Q: What does scalar-relativistic ωB97M-V give for an isolated pair of neutral Co and Zn atoms (lowest electronic state found, head-on collision, by centre-of-mass energy) (remark: not checked against measurements)?
A: The r_min at 1000 eV is 0.533 angstrom and the r_min at 3000 eV is 0.3806 angstrom.

Q: What does scalar-relativistic CCSD(T) give for an isolated pair of neutral Cl and Zr atoms (lowest electronic state found, head-on collision, by centre-of-mass energy) (remark: not checked against measurements)?
A: The r_min at 10 eV is 1.537 angstrom, the r_min at 30 eV is 1.330 angstrom, the r_min at 100 eV is 1.050 angstrom, the r_min at 300 eV is 0.796 angstrom, the r_min at 1000 eV is 0.541 angstrom and the r_min at 3000 eV is 0.3695 angstrom.

Q: What does scalar-relativistic CCSD(T) give for an isolated neutral Ni–Nb atom pair (lowest-energy state found, zero impact parameter, as a function of c.m. collision energy) (remark: not checked against measurements)?
A: The r_min at 1 eV is 1.702 angstrom, the r_min at 3 eV is 1.575 angstrom, the r_min at 10 eV is 1.421 angstrom, the r_min at 30 eV is 1.238 angstrom, the r_min at 1000 eV is 0.601 angstrom and the r_min at 3000 eV is 0.4215 angstrom.

Q: What does scalar-relativistic MP2 give for an isolated pair of neutral Cl and Co atoms (lowest electronic state found, head-on collision, by centre-of-mass energy) (remark: not checked against measurements)?
A: The r_min at 1 eV is 1.535 angstrom, the r_min at 3 eV is 1.471 angstrom, the r_min at 10 eV is 1.327 angstrom, the r_min at 30 eV is 1.127 angstrom, the r_min at 100 eV is 0.880 angstrom and the r_min at 300 eV is 0.686 angstrom.

Q: What does scalar-relativistic r2SCAN give for an isolated neutral O–In atom pair (lowest-energy state found, zero impact parameter, as a function of c.m. collision energy) (remark: not checked against measurements)?
A: The r_min at 1000 eV is 0.4635 angstrom and the r_min at 3000 eV is 0.2993 angstrom.

Task: estimate the scalar-relativistic CCSD(T) result for an isolated neutral Ca–Os atom pair (lowest-energy state found, zero impact parameter, as a function of c.m. collision energy) (remark: not checked against measurements; lacks spin-orbit coupling, which matters here; less sure, as one determinant describes the pair poorly).
Answer: r_min at 1 eV 1.926 angstrom

Q: What does scalar-relativistic LDA give for an isolated pair of neutral Mn and Cu atoms (lowest electronic state found, head-on collision, by centre-of-mass energy) (remark: not checked against measurements)?
A: The r_min at 1000 eV is 0.522 angstrom and the r_min at 3000 eV is 0.3691 angstrom.

Q: What does scalar-relativistic Hartree-Fock give for an isolated neutral O–Mo atom pair (lowest-energy state found, zero impact parameter, as a function of c.m. collision energy) (remark: not checked against measurements)?
A: The r_min at 1 eV is 1.435 angstrom, the r_min at 3 eV is 1.369 angstrom, the r_min at 10 eV is 1.219 angstrom, the r_min at 30 eV is 1.041 angstrom, the r_min at 100 eV is 0.832 angstrom and the r_min at 300 eV is 0.646 angstrom.